First-principles data

Calculations on GaMe3 adsorbed on bare Ir(111) (molecularly adsorbed at 0.98 per nm²) with r2SCAN+rVV10 (remark: this method missed its lab check; at best metastable, as a reacted form is lower in r2SCAN+rVV10) yield an E$_{ads}$ (negative for stable adsorption) of -0.57 eV.

Calculations on a free-standing ZrO$_{2}$ slab (parent phase: tetragonal P42/nmc, orientation: (101), cation layers: 6) (indexed on a 3.6 × 3.6 × 5.2 Å cell, bare, doped with 1 La for Zr and 1 interstitial H per 45 Å² cell, dopants in the outermost cation layer) with r2SCAN+rVV10 (remark: not checked against measurements) yield a mean effective coordination number (ECoN) of La of 7.0, an average bond length d$_{avg}$ at the La site of 2.462 Å, an avg. La partial charge (Bader) of 2.19 e, a nearest La–H separation of 3.79 Å and an avg. bond-vector change (far from dopants) of 0.03 Å.

Calculations on the reaction SiH2F* → SiH2* + F* on Mo(110) with harmonic transition-state theory on r2SCAN+rVV10//rev-vdW-DF2 (remark: the same calculation in rev-vdW-DF2 missed its lab check on barriers) yield a log10 k$_{fwd}$ (s⁻¹) at 200 °C of 2.7, a log10 k$_{fwd}$ (s⁻¹) at 300 °C of 4.3, a log10 k$_{fwd}$ (s⁻¹) at 400 °C of 5.5 and a log10 k$_{b}$ (s⁻¹ per site, unit coverages) at 300 °C of 5.4.

Calculations on an O atom (bonded to 2 In and 2 Zn; 3.14 Å from the defect) at an O vacancy (charge 0; the missing O was bonded to 1 Ga and 2 Zn; nearest metals Ga at 1.6 Å, Zn at 1.7 Å, Zn at 1.7 Å, Zn at 3.0 Å and Zn at 3.2 Å) in non-crystalline In–Ga–Zn oxide with [In]:[Ga]:[Zn] = 5:1:3 with DFT (r2SCAN) (remark: such values missed their lab check; a learned potential made the glass) yield an electric quadrupole coupling constant C_Q of the O-17 nucleus of -2.59 MHz and an electric field gradient asymmetry parameter of 0.75.

With HSE06-D3(BJ)//r2SCAN+rVV10, we obtain for the reaction HfCp2Cl2 → Hf(C5H5)2Cl* + Cl* (HfCp2Cl2 = dichlorobis(cyclopentadienyl)hafnium) on amorphous HfO$_{2}$ with 6.7×10¹⁴ OH/cm² (slab cell with a surface area of 1.19 nm²) (remark: r2SCAN+rVV10 missed its lab check on barriers; a lower path may exist; one patch of a glass that a learned potential made) an activation barrier relative to the adsorbed state of 0.71 eV and a ΔE‡ relative to the separated reactants of -0.99 eV.

Calculations on SiH$_{3}$SiH$_{2}$SiH$_{2}$(ads) on the mixed Si–Ti termination of C54-TiSi$_{2}$(131) (unit cell edges a < b < c) with r2SCAN+rVV10//rev-vdW-DF2 (remark: the same calculation in rev-vdW-DF2 missed its lab check; a bond is so stretched that an adsorbate may be little more than its pieces) yield a formation energy w.r.t. SiH$_{4}$(g) + H$_{2}$(g) of -2.50 eV.

Calculations on the gas-phase dissociative electron attachment e⁻ + SnCl3(NMe2) → SnCl2(NMe2) + Cl⁻ with r2SCAN-D4//ωB97X-D3(BJ) (remark: not checked against measurements) yield a thermochemical onset at 0 K of -0.48 eV.

With HSE06 on r2SCAN geometries, we obtain for an In atom (bonded to 5 O; 3.99 Å from the defect) at an O vacancy holding two H (charge 0; as two H on metals; the missing O was bonded to 2 In, 1 Ga and 1 Zn; nearest metals Ga at 2.2 Å, Zn at 2.2 Å, In at 2.2 Å, In at 2.3 Å and In at 3.6 Å) in non-crystalline In–Ga–Zn oxide with [In]:[Ga]:[Zn] = 10:1:1 (remark: such values missed their lab check, which had only other elements; a learned potential made the glass) a nuclear quadrupole interaction constant C_Q(¹¹⁵In) of -351 MHz.

Calculations on the reaction Si-N + NH3 → Si-NH2 + H-N of one molecule with one Si-N bond in amorphous Si3N4 (at one 1.65 Å bond picked for a low transition state and for a low product, with the attacked Si bonded to 4 N, and the leaving N to 3 Si at angles of 118° and 132° to the bond, before the molecule comes) with r2SCAN+rVV10 (remark: a learned potential made the glass) yield a Bader charge on the attacked Si atom of 3.07 e and a q$_{Bader}$(leaving N) of -2.32 e.

With hybrid DFT (HSE06), we obtain for the carbon interstitial in 2H-molybdenum diselenide [P6$_{3}$/mmc, #194] (remark: a lower state may be missing; this method missed its lab check on levels) a zero-phonon line (ZPL) for hole capture at q = -1 of 0.84 eV, a Franck–Condon shift for hole capture at charge -1 of 0.53 eV, a ⟨ħω⟩ (h⁺ capture, initial q = -1) of 22 meV, a lower-bound estimate of the Huang–Rhys parameter S for hole trapping in charge state -1 of 24.7 and a classical hole capture barrier (q = -1) of 0.04 eV.

Calculations on the reaction TaNF4* → TaF4* + N* on N-terminated ε-TaN(10-11) with optB88-vdW//rev-vdW-DF2 (remark: the same calculation in rev-vdW-DF2 missed its lab check; the saddle has no imaginary mode on a rigid slab; the barrier may be too low, as DFT didn't follow the whole path) yield an activation energy from the adsorbed reactant of 1.35 eV.

With r2SCAN+rVV10, we obtain for a Ru monomer on W(110) a minimum adatom–W distance in the ground-state adsorption geometry of 2.40 Å, a height h at the preferred adsorption site, above the top atom of the clean surface of 1.80 Å, a Bader charge at the preferred adsorption site of -0.64 e and an abs(m$_{s}$) of the adatom from Hirshfeld partitioning, lowest-energy adsorption site of 0.00 μ_B.

With PBE0-D3(BJ), we obtain for gaseous InMe2(iBu) a shortest In-C distance, centre to ligand of 2.168 Å, a d$_{max}$(In-C), center to ligand of 2.180 Å, an IAO net atomic charge on the central indium atom of 0.95 e and a Q$_{Bader}$ of the central In of 1.22 e.

With r2SCAN+rVV10, we obtain for Si-substituted ZrO$_{2}$ (monoclinic, P21/c) with a Si cation fraction of 6.25% (epitaxial constraint: polar phase (001), biaxial strain +1%, orientation of lowest energy for this phase, 1 SQS, Zr$_{30}$Si$_{2}$O$_{64}$) (remark: not checked against measurements) a direction-averaged clamped-strain static permittivity of 18.6, an ε$_{zz}$(0) at fixed strain, z along the film normal, long and twofold axes perpendicular to z of 21.0, a direction-averaged optical permittivity of 4.75, a lowest principal clamped static permittivity ε^S of 16.0, an intermediate principal clamped static permittivity ε^S of 18.7 and a maximum principal static dielectric constant, strain-clamped of 21.1.

With HISS, we obtain for interstitial Mn in zinc-blende SiGe [F-43m] (an ordered alloy, net spin 5 μB at charge +2 and 4 μB at charge +1) (remark: such values missed their lab check) a spectral width of the emission at T = 0 K (h⁺ capture, initial q = +1) of 0.12 eV.

With r2SCAN+rVV10, we obtain for one Sb atom on free-standing monolayer 1H-WS2 with two S vacancies, one in each face and as close as they can be (at the transition state for passing through) a magnitude of z relative to the sheet midplane of 0.00 Å, a Bader charge of Sb of -0.16 e, a Hirshfeld spin population of Sb, N↑ − N↓ of 0.01 μ_B, a net spin magnetization of 1 μ_B, a minimum Sb–W distance of 2.50 Å and a deformation energy of the sheet of 6.52 eV.

With HSE06 on r2SCAN geometries, we obtain for a Zn atom (bonded to 4 O at 1.87 to 2.16 Å) in non-crystalline In–Ga–Zn oxide with [In]:[Ga]:[Zn] = 2:1:2 (pristine structure from quench run 4) (remark: such values missed their lab check; a learned potential made the glass; the sign means little, as η is near 1) a ⁶⁷Zn NQCC (C_Q) of -27.1 MHz.

Calculations on MoOCl4 adsorbed on a full inhibitor layer of acetic acid (bound by AcOH + OH* → C2H3O2* + H2O; 3.4 per nm²) on amorphous SiO2 with 4.1 OH per nm² (1.45 nm² cell) with transition-state theory on rev-vdW-DF2//r2SCAN+rVV10 (remark: not checked against measurements; one patch of a glass that a learned potential made; the slab has a lower form; with estimated vibrations) yield an Arrhenius activation energy E$_{a}$,des for desorption of the intact molecule, T = 400 °C of 0.90 eV, a log10 of the rate coefficient for molecular desorption in s⁻¹ at 250 °C of 9.4, a log10 of the rate coefficient for molecular desorption in s⁻¹ at 400 °C of 11.4 and a log10 of the rate coefficient for molecular desorption in s⁻¹ at 550 °C of 12.6.

With transition-state theory on r2SCAN+rVV10, we obtain for the reaction Hf(MeCp)2Me(OMe) → C14H19HfO* + H* (by C-H scission; Hf(MeCp)2Me(OMe) = methoxo(methyl)bis(methylcyclopentadienyl)hafnium) at a full inhibitor layer of 3-hexyne (bound by hexyne → C6H9* + ½ H2; 3.2 per nm²) on Ru(0001) (clean surface) (A = 1.57 nm², P = 10 Pa) (remark: not checked against measurements; a product has no bond to the surface, and might desorb; with estimated vibrations) a log10(k_−1/s⁻¹) for the reverse step at 250 °C of 4.7.

Calculations on splitting of chemisorbed Al(C$_{2}$H$_{5}$)$_{3}$F into adsorbed Al(C$_{2}$H$_{5}$)$_{3}$ and a fluorine adatom on Al-terminated Al$_{3}$Ta(110) with optB88-vdW//rev-vdW-DF2 (remark: the same calculation in rev-vdW-DF2 missed its lab check; only an estimate, as no saddle converged) yield an activation energy from the adsorbed reactant of 0.92 eV.

Calculations on a shorted capacitor of polar (Pca21) Hf0.5Zr0.5O2 (001) between Mo(110) electrodes (8 cation planes thick, ordered alloy, bcc Mo strained to fit the film, abrupt single-domain model, polarization counted from cubic fluorite, with 1/2 O removed and 1/2 N added for each outermost cation at its top interface) with r2SCAN+rVV10 (remark: not checked against measurements; such voltages were far off in lab checks, mostly with the wrong sign) yield a built-in potential at zero displacement field (top minus bottom electron barrier) of -0.11 V.

With ωB97M-V//ωB97X-D3(BJ), we obtain for the gas-phase dissociation SnCl3(OH) → SnCl3 + OH (remark: not checked against measurements) a BDE(0 K) of 3.59 eV.

Calculations on rupture of the silicon–carbon bond of the low-k organosilicate model compound SiF$_{3}$-CH$_{3}$ by the OH⁻ anion in an aqueous medium (with 2 extra explicit water molecules and 1 M etchant, via an associative route) with LC-ωPBE-D3(BJ)/SMD//B3LYP-D4 (remark: this method missed its lab check) yield a maximum Gibbs energy rise from the reactants or any minimum to a later transition state at 25 °C of 140.1 kJ/mol and a log10 of the pseudo-first-order Eyring rate constant per bond in s⁻¹ at 25 °C and 1 mol/L etchant of -11.8.

Calculations on MoCl5 adsorbed on a full inhibitor layer of aniline (bound by aniline + OH* → C6H6N* + H2O; 2.7 per nm²) on amorphous TiO$_{2}$ with 4.1×10¹⁴ OH/cm² (A = 1.46 nm², P = 10 Pa) with transition-state theory on r2SCAN+rVV10 (remark: not checked against measurements; its electronic state is in doubt; one patch of a glass that a learned potential made; with estimated vibrations) yield a common logarithm of the fraction of sites occupied by the intact molecule at equilibrium at 400 °C, disregarding reactions of -3.1.